- β-Si3N4, carbon-for-silicon substitution complexed with a phosphorus-for-silicon substitution, charge 0, spin 1/2, about C1 symmetry, nucleus: Si with 4 N at 1.75 to 1.78 Å, 2.99 Å from the atom with the most spin: hybrid DFT (HSE06) (remark: the isotropic part lacks core polarization) ²⁹Si principal hyperfine coupling constant (smallest in magnitude) -61.6 MHz, ²⁹Si principal hyperfine coupling constant (intermediate in magnitude) -62.0 MHz, largest-magnitude principal value of the ²⁹Si hyperfine tensor -73.5 MHz
- Si-I, substitutional aluminum impurity complexed with chromium in an interstitial position, charge +1, spin 2, about Cs symmetry, nucleus: Si with 4 Si at 2.33 to 2.42 Å and 1 Cr at 2.53 Å, 2.53 Å from the atom with the most spin, mean of 2 alike: hybrid DFT (HSE06) (remark: the isotropic part lacks core polarization) ²⁹Si principal hyperfine coupling constant (smallest in magnitude) 5.91 MHz, ²⁹Si principal hyperfine coupling constant (intermediate in magnitude) 7.66 MHz, largest-magnitude principal value of the ²⁹Si hyperfine tensor 9.49 MHz
- 4H-SiC [P63mc], vacancy of Si, 4H polytype, charge -1, spin 3/2, on the hexagonal site of Si, about C3v symmetry, nucleus: Si with 4 C at 1.84 to 1.90 Å, 1.84 Å from the atom with the most spin, mean of 3 alike: hybrid DFT (HSE06) (remark: the isotropic part lacks core polarization) ²⁹Si principal hyperfine coupling constant (smallest in magnitude) 7.85 MHz, ²⁹Si principal hyperfine coupling constant (intermediate in magnitude) 8.14 MHz, largest-magnitude principal value of the ²⁹Si hyperfine tensor 8.42 MHz
- alpha-quartz SiO2 [P3221, trigonal], rhenium-for-silicon substitution, charge -1, spin 2, about C2 symmetry, nucleus: Si with 4 O at 1.57 to 1.63 Å, 3.31 Å from the atom with the most spin, mean of 2 alike: hybrid DFT (HSE06) (remark: the ground state is unsure; the isotropic part lacks core polarization) ²⁹Si principal hyperfine coupling constant (smallest in magnitude) -6.90 MHz, ²⁹Si principal hyperfine coupling constant (intermediate in magnitude) -7.73 MHz, largest-magnitude principal value of the ²⁹Si hyperfine tensor -9.33 MHz